Simulation summary

r²SCANh predicts that chalcopyrite CuBS2 has an average volume per atom of 14.1 Å3/atom.
r²SCAN+U predicts that KAgNiF6 (potassium silver nickel fluoride) in F-43m, no. 216 has an average volume per atom of 14.5 Å3/atom.
r²SCAN+D3 predicts that Al2SbAsTe6 in Pm, no. 6 has a theoretical E_g^dir of 0.74 eV.
r²SCAN+D4 gives Mo2S3 (molybdenum sulfide) in P21/m, no. 11 a formation energy per atom of -0.85 eV/atom. In experiments on it, the formation enthalpy is -406.7 kJ/mol (monoclinic, 298 K).